Simulation summary

crystal & symmetry & theory & remark & formation energy from the elements [eV/atom] \\
\hline
HgZn2S2Te & P3m1 & DFT-PBEsol & - & -0.44 \\
SnPb5O8 & P-1 & rev-vdW-DF2 & - & -1.30 \\
Ti$_{3}$HfBr$_{10}$I$_{2}$ & Cm, No. 8 & DFT-r2SCAN & doubtful: it includes the strain energy of another functional's geometry & -1.55 \\
HfTi3Pt18In2 & I4mm & OFR2 & doubtful: it includes the strain energy of another functional's geometry & -0.80 \\
Ni$_{2}$Pd$_{2}$Ca$_{3}$SrAs$_{8}$ & Cm, No. 8 & DFT-r2SCAN & - & -0.79 \\
AuIr$_{2}$La$_{3}$Mg$_{3}$ & P$\bar{6}$2m, No. 189 & SOGGA & doubtful: it includes the strain energy of another functional's geometry & -0.54 \\
HgGeSe & P3m1, No. 156 & DFT-PBEsol & - & -0.11 \\
Pd6Zn2B & Fm-3m & DFT-HSE06 & doubtful: it includes the strain energy of another functional's geometry & -0.57 \\
TiZr$_{2}$N & Immm, No. 71 & BEEF-vdW & doubtful: it includes the strain energy of another functional's geometry & -0.89 \\
BiIn$_{2}$SbO$_{8}$ & Immm, No. 71 & SevenNet-0 (machine-learned potential) & - & -1.33 \\
Cu$_{5}$Rh & P4/mmm, No. 123 & optPBE-vdW & doubtful: it includes the strain energy of another functional's geometry & 0.06 \\
HgCd$_{2}$Te$_{3}$ & Pmn2$_{1}$, No. 31 & SevenNet-l3i5 (machine-learned potential) & - & -0.37 \\
Ga$_{2}$GeO$_{5}$ & Pnnm, No. 58 & DFT (LDA) & doubtful: it includes the strain energy of another functional's geometry & -2.05 \\
In$_{9}$RbCs$_{2}$ & I$\bar{4}$m2, No. 119 & PET-MAD-S 1.6 (machine-learned potential) & - & -0.27 \\
ZnHg$_{2}$CdS$_{4}$ & P3m1, No. 156 & DFT-HSE06 & - & -0.54 \\
TiTaSb & I4/mmm & DFT-PBEsol & - & -0.37 \\
NbZr$_{2}$Te$_{6}$ & C2/m, No. 12 & rVV10 & - & -0.65 \\
Ni$_{2}$FeCa$_{4}$C$_{5}$ & C2/m, No. 12 & PET-OMat-S (machine-learned potential) & not the ground state & -0.18 \\
AgAlS$_{2}$ (silver aluminium sulfide) & Pna2$_{1}$, No. 33 & DFT-r2SCAN & - & -0.93 \\
W$_{2}$V$_{2}$BC$_{3}$ & Cm, No. 8 & RPA@r2SCAN & - & 0.06 \\
AgAu$_{2}$Mg$_{2}$ & P4/mbm, No. 127 & r2SCAN+SOC & doubtful: it includes the strain energy of another functional's geometry & -0.43 \\
CuTiHf & P4/mmm, No. 123 & DFT-PBEsol & - & -0.12 \\
CuMgAs & P6$_{3}$mc, No. 186 & DFT-HSE06 & doubtful: it includes the strain energy of another functional's geometry & -0.44 \\
Pb$_{2}$BaBr$_{3}$I$_{3}$ & P$\bar{6}$, No. 174 & DFT-HSE06 & - & -1.34 \\
SnPdBa & P2$_{1}$3, No. 198 & DFT-HSE06 & doubtful: it includes the strain energy of another functional's geometry & -0.86 \\
Ga$_{6}$Ti$_{10}$N & P$\bar{3}$1m, No. 162 & DFT-PBEsol & - & -0.69 \\
Pt4AgCu5 & P4/mmm & DFT (LDA) & doubtful: it includes the strain energy of another functional's geometry & -0.05 \\
RbKS & Pnma & DFT-r2SCAN & - & -1.26 \\
RuNb$_{5}$ & P4/mmm, No. 123 & vdW-DF2 & doubtful: it includes the strain energy of another functional's geometry & -0.10 \\
Al$_{2}$GaAs$_{3}$ & Pm, No. 6 & DFT-PBEsol & - & -0.39 \\
Sn$_{2}$HfSiO$_{8}$ & Immm, No. 71 & DFT-PBEsol & - & -2.34 \\
Cs2SeTeS & Cc & DFT-HSE06 & - & -0.85 \\